We ran transition-state theory on RPBE with r²SCAN+rVV10's prefactor on a lone iridium adatom at an A step on Ir(111) whose edge has tungsten in every second site (remark: the same calculation in r2SCAN+rVV10 missed its lab check on barriers; the added element's arrangement is assumed; the prefactor is assumed, and may be tenfold off) and found that its rate per path of descending the step by exchange (25 °C) is 7800 s⁻¹, its rate per path of descending the step by exchange (100 °C) is 400000 s⁻¹, its rate per path of descending the step by exchange (250 °C) is 3.6e+07 s⁻¹ and its rate per path of descending the step by exchange (400 °C) is 4.3e+08 s⁻¹. When the splitting of an adsorbed N2 molecule into 2 N adatoms on Rh(211) is calculated with r²SCAN+rVV10//rev-vdW-DF2 (remark: the same calculation in rev-vdW-DF2 missed its lab check; the slab's lower magnetic state isn't used), the activation barrier from the adsorbed reactant is 1.13 eV and the energy of the transition state relative to the gas-phase reactant is 0.19 eV. When Sn hopping between interstitial positions in tetragonal TiAlN2 in I4_1/amd (alloy with an ordered atomic arrangement) is calculated with RPBE on r²SCAN geometries (remark: not checked against measurements; a lower, disordered structure isn't counted), the migration barrier (in all three dimensions) is 1.45 eV, the solution energy at the highest saddle (against bulk Sn) is 15.03 eV, the energy of the true interstitial above the lowest form, where it takes a host atom's site is 0.83 eV and the migration barrier as a true interstitial, never resting on a host atom's site is 0.93 eV. We ran r²SCAN+rVV10 on an inhibitor layer of p-toluidine (bound by toluidine → C7H8N* + ½ H2) on Cu (111), bare (surface cell area 1.48 nm²) (remark: this method missed its lab check on layers' densities and losses) and found that its saturation coverage (until sites run out or further molecules gain over 0.5 eV less than the first) is 4.0 molecules per nm². When the gas-phase reaction RuF6 → RuF5 + F is calculated with PBE0-D3(BJ) (remark: not checked against measurements), the bond dissociation enthalpy at 298 K is 168.0 kJ/mol and the reaction entropy at 298 K and 1 bar is 147 J/(mol K). When the bound O–vacancy pair, with the vacancy on the Ni site, in cubic Ni3Al in Pm-3m (oxygen uptake from gaseous O2 at a site bordered by 4 Ni, counting the cost of creating the vacancy by moving one Ni to its elemental phase) is calculated with r²SCAN+rVV10 on rescaled r²SCAN geometries (remark: not checked against measurements; run without spin, though r2SCAN would give the crystal moments), the solution energy (without zero-point energy) is -0.02 eV and the solution energy (with zero-point energy from r2SCAN) is 0.00 eV. We ran optB88-vdW//rev-vdW-DF2 on MoCl2(a) → MoCl(a) + Cl(a) on the Mo(111) facet (remark: this method puts whole depositions too far uphill) and found that its reaction energy (each species adsorbed separately) is -0.03 eV. When the C54 TiSi2(001) / rock-salt TiN(001) junction (stack given bottom-up, 7 surface cells matched to 15, strains of up to 1.5%, close-packed rows twisted 2° from one crystal to the next, shortest axis a, longest axis c) is calculated with DFT (r2SCAN) (remark: an idealized interface; a lower structure may exist), the interlayer spacing (between the lower TiSi2 and the upper TiN) is 2.49 Å, the shortest Si-N distance (between the lower TiSi2 and the upper TiN) is 2.72 Å, the shortest Si-Ti distance (between the lower TiSi2 and the upper TiN) is 2.60 Å, the shortest Ti-N distance (between the lower TiSi2 and the upper TiN) is 2.01 Å and the shortest Ti-Ti distance (between the lower TiSi2 and the upper TiN) is 2.78 Å. We ran ωB97M-V//ωB97X-D3(BJ) on the gas-phase dissociative ionization e⁻ + EtCOMe → CH3CO⁺ + C2H5 + 2 e⁻ (parent molecule: 2-butanone) and found that its thermochemical threshold energy at 0 K is 10.44 eV. When the reaction HfCp(NMe2)3 → C11H22HfN3* + H* (by C-H scission; HfCp(NMe2)3 = (cyclopentadienyl)tris(dimethylamido)hafnium) at a full inhibitor layer of CF3COOH (bound by CF3COOH → C2O2F3* + ½ H2; 6.3 per nm²), less one molecule per cell, on Ru (0001), bare (cell footprint 1.57 nm², gas pressure set to 10 Pa) is calculated with transition-state theory on optB88-vdW//r²SCAN+rVV10 (remark: not checked against measurements; a product has no bond to the surface, and might desorb; the adsorbed precursor is ionized, so this holds only at about one per cell; with estimated vibrations), the log10 of the net rate per site in s⁻¹, ignoring competing reactions (150 °C) is -12.6, the log10 of the net rate per site in s⁻¹, ignoring competing reactions (250 °C) is -11.6 and the log10 of the net rate per site in s⁻¹, ignoring competing reactions (350 °C) is -10.8. When gaseous InCl3(PMe3) (name: trichloro(trimethylphosphine)indium) is calculated with B2GP-PLYP-D3(BJ)//ωB97X-D3(BJ) (remark: not checked against measurements), the vertical ionization energy is 9.85 eV, the adiabatic ionization energy (the cation is in loosely held pieces) is 8.89 eV, the adiabatic electron affinity is 1.29 eV and the anion vertical detachment energy is 2.68 eV. We ran DFT (r2SCAN) on an O atom (bonded to 3 In; 2.59 Å from the defect) at an O vacancy (charge +2; the missing O was bonded to 3 In; nearest metals In at 2.1 Å, In at 2.6 Å, In at 3.4 Å, In at 3.5 Å and In at 3.5 Å) in amorphous In-Zn oxide (In:Zn = 2:1) (remark: not checked against measurements; a learned potential made the glass; without the cell's charged background, about 0.2 eV higher per unit of positive charge; with the core hole its sign may differ) and found that its initial-state O 1s binding-energy shift (relative to its element's mean in the defect-free film) is -0.02 eV and its initial-state O 1s binding-energy shift (relative to the same atom without the defect) is 0.19 eV. When an O atom (bonded to 2 Ga and 1 Zn at 1.80 to 2.03 Å) in amorphous InGaZnO_x (In/Ga/Zn molar ratio 1/3/2) (defect-free, melt-quenched sample 4) is calculated with HSE06 on r²SCAN geometries (remark: such values missed their lab check; a learned potential made the glass), the quadrupole coupling C_Q of ¹⁷O is 6.27 MHz. When the ReOCl2 + Cl⁻ channel of DEA to gaseous ReOCl3 is calculated with PBE0-D3(BJ)//ωB97X-D3(BJ) (remark: not checked against measurements), the thermochemical threshold energy at 0 K is -0.30 eV. When oxygen-vacancy–sulfur complex near the amorphous SiO2/amorphous InGaZnO4 interface (model no. 2) (0.5 Å from interface 1 on the amorphous InGaZnO4 side) is calculated with hybrid DFT (HSE06) (remark: one site in one model; includes a wider rearrangement of the stack; this method missed its lab check), the transition level above valence band of amorphous InGaZnO4 (+2/0) is 1.37 eV. When an O atom (bonded to 1 Ga and 2 Zn; to 2 Ga and 1 Zn without the defect; 1.61 Å from the defect) at interstitial H (charge -1; as a hydroxyl; nearest metals Ga at 2.4 Å, Zn at 2.5 Å, Zn at 2.5 Å, In at 2.5 Å and Zn at 2.6 Å) in amorphous InGaZnO_x (In/Ga/Zn molar ratio 2/1/3) is calculated with HSE06 on r²SCAN geometries (remark: such values missed their lab check; a learned potential made the glass; it may ionize in a larger cell; metals trap two of the electrons, and in HSE06 such forms are almost never as stable as charge +1; includes a lasting rearrangement of the glass), the quadrupole coupling C_Q of ¹⁷O is 3.71 MHz. We ran DFT (r2SCAN) on monolayer SnSe (SnS type) (+2% zigzag strain, transverse lattice parameter fixed, optimized from a polar starting geometry) (remark: not checked against measurements) and found that its 2D stress along the armchair axis (positive if tensile) is 0.33 N/m and its 2D stress along the zigzag axis (positive if tensile) is 0.72 N/m. When a H substitutional on N in monoclinic ordered Sc0.125Al0.875N in Cm (ordered alloy, site 4b, coordination 3 Al + 1 Sc, mean host bond length 1.91 Å) is calculated with DFT (r2SCAN), the unpaired electrons (charge +2) is 0.0, the unpaired electrons (charge +1) is 1, the unpaired electrons (charge 0) is 0.0, the unpaired electrons (charge -1) is 1, the unpaired electrons (charge -2) is 0.0 and the local moment on the H atom (charge +1, in its PAW sphere) is 0.01 μB. When a Si interstitial defect in LiNbO3-type LiTaO3 is calculated with r²SCAN with HSE06 band edges (remark: a lower state may be missing; the guest may have taken a host atom's site; a charge may not be stable; a further charge may be stable), the highest stable charge is 4 e. We ran transition-state theory on rev-vdW-DF2//r²SCAN+rVV10 on the reaction N-H* + RuCp2 → N-Ru(C5H5)* + CpH (first ligand exchange) on β-Si3N4(0001) with 6.0 NH2 and 6.0 NH per nm² (1.50 nm² cell) (remark: r2SCAN+rVV10 missed its lab check on barriers; the products lie above the transition state) and found that its log10 of the rate constant of crossing the barrier in s⁻¹ (from the adsorbed state, 100 °C) is -20.0, its log10 of the rate constant of crossing the barrier in s⁻¹ (from the adsorbed state, 200 °C) is -13.1, its log10 of the rate constant of crossing the barrier in s⁻¹ (from the adsorbed state, 300 °C) is -8.6 and its log10 of the rate constant of crossing the barrier in s⁻¹ (from the adsorbed state, 400 °C) is -5.4. We ran r²SCAN+rVV10 on Si2H6 on the 2×1 reconstructed Si(100) surface terminated by one Cl per dimer atom (molecular adsorption, coverage 0.85 nm⁻²) (remark: at best metastable, as a reacted form is lower in r2SCAN+rVV10) and found that its shortest nonbonded distance from adsorbate Si to surface Cl is 3.66 Å, its largest change in Si-Si bond length on adsorption is 0.005 Å and its largest change in Si-H bond length on adsorption is -0.001 Å. We ran binary-encounter-Bethe (BEB) theory on Hartree-Fock orbitals with an ωB97M-V threshold on gaseous Rh(dmae) (name: (2-dimethylaminoethoxo)rhodium) (remark: not checked against measurements; Hartree-Fock's electronic state may differ from DFT's; a ground state's spin is unsure; spin-contaminated) and found that its total electron-impact ionization cross section at 50 eV is 19.3 Å², its total electron-impact ionization cross section at 70 eV is 20.7 Å², its total electron-impact ionization cross section at 100 eV is 20.5 Å², its total electron-impact ionization cross section at 200 eV is 16.7 Å², its total electron-impact ionization cross section at 500 eV is 10.1 Å² and its total electron-impact ionization cross section at 1000 eV is 6.16 Å². When the band of the O-H stretch of hydrogen-bonded OH bonded to Si (one mode per cell) at the reacting site before the step O-H* + (O)2HfCl2* → (O)3HfCl* + HCl (earlier: HfCl4 binds at O-H and loses Cl as HCl, then the grafted group loses Cl as HCl to another O-H) on OH-terminated amorphous SiO2 (4.1 OH nm⁻²) (1.5 nm² surface cell) is calculated with DFT-PBEsol (remark: one small patch, and a learned potential made the glass), the mean length of the stretching bonds is 0.986 Å. When the reaction Ti(CH3)Cl3* + SiH3* → Ti(CH3)Cl2* + SiH3Cl* on Si-terminated C49-TiSi2(021) (axes a < c < b) is calculated with RPBE//rev-vdW-DF2 (remark: this method puts whole depositions too far uphill; the surface itself rearranges), the reaction energy (each species adsorbed separately) is 0.55 eV. When cyclo[CH2CH2CH2CHCH]/RhSi(011) (MnP type, Si termination, axes b < a < c) is calculated with optB88-vdW//rev-vdW-DF2 (remark: the same calculation in rev-vdW-DF2 missed its lab check on binding energies), the harmonic free energy of adsorption at 10 Pa (200 °C) is 0.23 eV, the harmonic free energy of adsorption at 10 Pa (300 °C) is 0.51 eV and the harmonic free energy of adsorption at 10 Pa (400 °C) is 0.79 eV. We ran ωB97M-V//ωB97X-D3(BJ) on the gas-phase dissociative ionization e⁻ + As(NMe2) → As + NMe2⁺ + 2 e⁻ (remark: not checked against measurements; a ground state's spin is unsure; the ion is taken intact, though it has a lower isomer) and found that its thermochemical threshold energy at 0 K is 11.02 eV. When an Y substitutional on Si in zinc-blende Ge0.5Si0.5 (Δμ_i = 0 for all elements, relative to the elemental phases) is calculated with hybrid DFT (HSE06) (remark: a hybrid suits this metal reservoir poorly; not checked against measurements), the formation energy with Fermi level in mid gap is 1.77 eV, the most stable charge with Fermi level in mid gap is -1 e and the formation energy with Fermi level at valence band top (charge -1) is 2.31 eV. When a Zn atom (bonded to 4 O; 3.81 Å from the defect) at an O vacancy holding one H (charge -1; as H on metal; the missing O was bonded to 1 In, 1 Ga and 1 Zn; nearest metals Ga at 1.7 Å, In at 2.1 Å, Zn at 2.5 Å, Ga at 2.9 Å and Ga at 3.1 Å) in amorphous InGaZnO_x (In/Ga/Zn molar ratio 1/2/1) is calculated with HSE06 on r²SCAN geometries (remark: such values missed their lab check; a learned potential made the glass; it may ionize in a larger cell; metals trap two of the electrons, and in HSE06 such forms are almost never as stable as charge +1), the quadrupole coupling C_Q of ⁶⁷Zn is 17.7 MHz. We ran HSE06 on r²SCAN geometries on an O atom (neighbours Ga at 1.82 Å (which has 3 O), In at 2.10 Å (6 O), In at 2.28 Å (5 O); 3.13 Å from the defect) at an O vacancy (charge +1; the missing O was bonded to 2 In and 1 Ga; nearest metals Ga at 1.6 Å, In at 2.5 Å, In at 2.6 Å, Zn at 2.9 Å and Ga at 2.9 Å) in amorphous InGaZnO_x (In/Ga/Zn molar ratio 2/3/1) (remark: not checked against measurements; a learned potential made the glass; this form is never the stable one in HSE06) and found that its isotropic ¹⁷O hyperfine coupling is -59.4 MHz, its principal ¹⁷O hyperfine value (smallest in size) is -46.1 MHz, its principal ¹⁷O hyperfine value (middle in size) is -46.3 MHz and its principal ¹⁷O hyperfine value (largest in size) is -85.8 MHz. We ran HSE06 on r²SCAN geometries on an H atom (neighbours Ga at 1.65 Å (which has 4 O), In at 1.96 Å (5 O); nearest O at 2.48 and 2.50 Å) at interstitial H (charge -1; as H on metal; nearest metals Ga at 1.6 Å, In at 2.0 Å, Ga at 2.9 Å, Ga at 3.1 Å and Ga at 3.1 Å) in underdense amorphous InGaZnO4 of density 5.24 g/cm³ (remark: such values missed their lab check, which had only other elements; a learned potential made the glass; usually not the lowest form at this charge) and found that its quadrupole coupling C_Q of ²H is 0.082 MHz and its field-gradient asymmetry η is 0.12. When an O atom (of a hydroxyl; neighbours In at 2.13 Å (which has 6 O), In at 2.17 Å (6 O); H at 0.980 Å; 0.98 Å from the defect) at interstitial H (charge +1; as a hydroxyl; nearest metals Ga at 2.4 Å, In at 2.5 Å, Ga at 2.6 Å, In at 2.7 Å and Ga at 2.8 Å) in amorphous ternary oxide containing indium and gallium in a mole ratio of 1 to 2 is calculated with HSE06 ΔSCF on r²SCAN geometries (remark: a learned potential made the glass; without the cell's charged background, about 0.2 eV higher per unit of positive charge), the core-level O 1s binding-energy shift (relative to its element's mean in the defect-free film) is 0.61 eV. When the gas-phase ion-pair formation e⁻ + CoCl2(NCMe) → CoCl(NCMe)⁺ + Cl⁻ + e⁻ (NCMe: acetonitrile) is calculated with B2GP-PLYP-D3(BJ)//ωB97X-D3(BJ) (remark: not checked against measurements), the thermochemical threshold energy at 0 K is 7.02 eV.